| crystal | space group | system | method | result |
|---|---|---|---|---|
| Al3Ga2InN6 | Cm | +3% biaxial strain in the (001) plane | DFT-r2SCAN | lowest q = 0 optical phonon frequency ν_opt (minus sign if imaginary) 145.2 1/cm; relative permittivity εr (electronic contribution, averaged over directions) 5.171; orientationally averaged refractive index in the long-wavelength limit 2.274 |
| ordered Ga0.75In0.25N | R3m | - | DFT-r2SCAN | lowest q = 0 optical phonon frequency ν_opt (minus sign if imaginary) 76.21 1/cm |
| ordered Hg0.5Zn0.5S | Pmn21 | - | DFT-r2SCAN | lowest q = 0 optical phonon frequency ν_opt (minus sign if imaginary) 22.62 1/cm; Tr(κL)/3 at 300 K 1.549 W/m-K |
| tetraarsenic pentasulfide (As4S5) | P21/m | at 1 GPa | rVV10 | lowest q = 0 optical phonon frequency ν_opt (minus sign if imaginary) 31.82 1/cm |
| CaNi3Al2 | P6/mmm | at 4 GPa | DFT-r2SCAN | lowest q = 0 optical phonon frequency ν_opt (minus sign if imaginary) 25.77 1/cm |
| RhVZn | P4/nmm | -3% biaxial strain in the (001) plane | DFT-PBEsol | lowest q = 0 optical phonon frequency ν_opt (minus sign if imaginary) 72.41 1/cm |
| As2BiGd3 | P-3m1 | - | DFT-r2SCAN | lowest q = 0 optical phonon frequency ν_opt (minus sign if imaginary) 71.96 1/cm |
| Ba3CaTe4 | Cmmm | +1% biaxial strain in the (001) plane | DFT-r2SCAN | lowest q = 0 optical phonon frequency ν_opt (minus sign if imaginary) 44.32 1/cm; relative permittivity εr (electronic contribution, averaged over directions) 5.456; orientationally averaged refractive index in the long-wavelength limit 2.336 |
| AlRuTi | I4mm | - | DFT-PBEsol | lowest q = 0 optical phonon frequency ν_opt (minus sign if imaginary) 186.1 1/cm |
| LaO6PbSrTa | Cm | on the lattice of BaSrLaTaO6 | DFT-PBEsol | lowest q = 0 optical phonon frequency ν_opt (minus sign if imaginary) -36.69 1/cm |
| ordered Si0.5Ge0.5 | Imm2 | -1.6% biaxial strain in the (001) plane | DFT-r2SCAN | lowest q = 0 optical phonon frequency ν_opt (minus sign if imaginary) 106.2 1/cm |
| Ag2AuPd5 | P2/m | - | DFT-r2SCAN | lowest q = 0 optical phonon frequency ν_opt (minus sign if imaginary) 55.87 1/cm |